amorphous indium gallium zinc oxide with an atomic ratio of In:Ga:Zn = 10:1:1, no defects, quench #5
functional: HSE06 ΔSCF on r2SCAN geometries
remark: such values missed their lab check; a learned potential made the glass
Δ[EB(O 1s) − EB(In 3d)] (mean binding energies, relative to crystalline In₂O₃): -0.14 eV
shift of the average ΔBE (O 1s − Ga 2p) from its value in crystalline β-Ga₂O₃: -0.52 eV
Δ[EB(O 1s) − EB(Zn 2p)] (mean binding energies, relative to crystalline ZnO): -0.40 eV

amorphous In-Ga-Zn oxide (In:Ga:Zn = 1:3:6), defect-free
functional: HSE06 ΔSCF on r2SCAN geometries
remark: such values missed their lab check; a learned potential made the glass
sample-minus-crystalline In₂O₃ shift in the mean O 1s − In 3d binding-energy difference, max over 8 quenched samples: 0.33 eV
sample-to-sample variation (1σ) of the shift in the average O 1s minus In 3d binding-energy separation for 8 quenched samples: 0.1 eV
change in the mean O 1s − Zn 2p binding-energy difference relative to crystalline ZnO, mean over 8 quenched samples: -0.24 eV
shift in mean EB(O 1s) − EB(Zn 2p) with respect to crystalline ZnO, lowest of 8 quenched samples: -0.28 eV
sample-minus-crystalline ZnO shift in the mean O 1s − Zn 2p binding-energy difference, max over 8 quenched samples: -0.20 eV
sample-to-sample variation (1σ) of the shift in the average O 1s minus Zn 2p binding-energy separation for 8 quenched samples: 0.03 eV

amorphous In-Ga-Zn oxide (In:Ga:Zn = 2:1:3), defect-free, quenched sample 3
functional: LAK ΔSCF on r2SCAN geometries
remark: such values missed their lab check; a learned potential made the glass
Δ[EB(O 1s) − EB(In 3d)] (mean binding energies, relative to crystalline In₂O₃): 0.10 eV
shift of the average ΔBE (O 1s − Ga 2p) from its value in crystalline β-Ga₂O₃: -0.28 eV
Δ[EB(O 1s) − EB(Zn 2p)] (mean binding energies, relative to crystalline ZnO): -0.38 eV

amorphous indium gallium zinc oxide with an atomic ratio of In:Ga:Zn = 5:1:6, no defects, quench #7
functional: r2SCAN ΔSCF
remark: such values missed their lab check; a learned potential made the glass
Δ[EB(O 1s) − EB(In 3d)] (mean binding energies, relative to crystalline In₂O₃): -0.08 eV
shift of the average ΔBE (O 1s − Ga 2p) from its value in crystalline β-Ga₂O₃: -0.41 eV
Δ[EB(O 1s) − EB(Zn 2p)] (mean binding energies, relative to crystalline ZnO): -0.46 eV

non-crystalline In-Ga oxide of metal composition In:Ga = 2:1, no defects, quench #8
functional: HSE06 ΔSCF on r2SCAN geometries
remark: such values missed their lab check; a learned potential made the glass
Δ[EB(O 1s) − EB(In 3d)] (mean binding energies, relative to crystalline In₂O₃): 0.03 eV
shift of the average ΔBE (O 1s − Ga 2p) from its value in crystalline β-Ga₂O₃: -0.39 eV